Calculated properties

We ran r2SCAN on HSE06 geometries on C on O's site next to C on O's site in HfO2 in Pca21 (charge -1, spin 1/2, on the O site with 4 Hf at a mean 2.18 Å and the O site with 4 Hf at a mean 2.18 Å, about C1 symmetry, nucleus: Hf with 6 O at 2.05 to 2.42 Å and 1 C at 2.52 Å, 2.52 Å from the atom with the most spin) (remark: hardly checked against measurements for such a metal; the electron may be partly the host's own; the orbital term is left out, and may be large; the isotropic part lacks core polarization) and found that its isotropic hyperfine coupling constant of ¹⁷⁷Hf is 47.5 MHz and its ¹⁷⁷Hf dipolar HFC A_dip (A∥ = A_iso + 2A_dip) is 5.95 MHz.